DFT results

crystal	case	functional	remark	energy of the saddle point relative to the starting site, without zero-point energy [eV]
outward diffusion of S at the Si-terminated tetragonal WSi2(112) surface	1.2 S atoms/nm², from its most stable site 2.15 to 4.3 Å deep to that up to 2.15 Å deep	RPBE on rescaled rev-vdW-DF2 geometries	not checked against measurements; metastable, as a structure with a displaced host atom lies over 1 eV lower; a lower route may have been missed; the saddle leads to a state with a displaced host atom; not the effective barrier, as the route passes a lower minimum that would trap the atom	0.58
H out-diffusion at the Ni/Si-terminated NiSi(010) surface	with b < a < c, the weakest-bound member of an adsorbed layer of H at 10.4 atoms/nm² (6 per cell), the others staying on the surface, from the most stable site 2.15–4.3 Å beneath the surface to the most stable site in the first 2.15 Å beneath it	rev-vdW-DF2	not checked against measurements; not the effective barrier, as the route passes a lower minimum that would trap the atom	0.17
out-diffusion of O at the tetragonal MoSi$_{2}$(110) surface terminated by both Mo and Si	9.3 O/nm² adlayer (5/cell), weakest-bound atom, 2.15–4.3 Å deep → subsurface ≤ 2.15 Å deep, most stable site of each range, rest on the surface	RPBE on rescaled rev-vdW-DF2 geometries	not checked against measurements; the saddle leads to a state with a displaced host atom; not the effective barrier, as the route passes a lower minimum that would trap the atom	0.32
outward fluorine transport at the (111)-oriented copper surface	2.0 F atoms/nm², from the lowest-energy site at a depth of 2.15–4.3 Å to the lowest-energy site within 2.15 Å below the surface	rev-vdW-DF2	not checked against measurements; a lower minimum on the inner side makes the barrier from there higher; the saddle leads to a state with a displaced host atom; not the effective barrier, as the route passes a lower minimum that would trap the atom	0.11
outward phosphorus transport at the (10$\bar{1}$0)-oriented ruthenium surface	areal density 1.4 P nm⁻², outward hop from the lowest-energy site between 2.15 and 4.3 Å deep to the lowest-energy on-surface site	BEEF-vdW on rescaled rev-vdW-DF2 geometries	not checked against measurements; metastable, as a structure with a displaced host atom lies over 1 eV lower; the saddle leads to a state with a displaced host atom; not the effective barrier, as the route passes a lower minimum that would trap the atom	0.00
inward diffusion of S at the Al/Ru-terminated RuAl(110) surface	1.3 S atoms/nm², from its most stable site up to 2.15 Å deep to that 2.15 to 4.3 Å deep	BEEF-vdW on rescaled rev-vdW-DF2 geometries	not checked against measurements; metastable, as a structure with a displaced host atom lies over 1 eV lower; the saddle leads to a state with a displaced host atom; not the effective barrier, as the route passes a lower minimum that would trap the atom	0.08